According to PBEsol, tetragonal Co₂Ni₃Si₁₀ (No. 139) (-1.5% biaxial strain in the (001) plane) has a cell length a of 3.719 Å, a lattice constant c of 27.17 Å, a volumetric mass density of 5.079 g cm⁻³, a mean nearest-neighbour distance of 2.290 Å, a distance from silicon to the closest atom in its first coordination shell of 2.279 Å and a distance from Si to its farthest first-shell neighbor of 2.757 Å.

At the rVV10 level, Ni (nickel) shows an elastic Debye temperature θD of 477.2 K. Experiment gives it a Debye temperature of 390 K (fcc).

According to GFN1-xTB (tight binding), In3P2As (P3m1) (+0.75% biaxial strain in the (0001) plane) (remark: without LO-TO splitting) has a maximum zone-center phonon frequency (no LO-TO splitting) of 334 1/cm.

According to r2SCAN, trigonal CsAu₃O₂ (No. 164) has a calculated energy gap of 2.2 eV.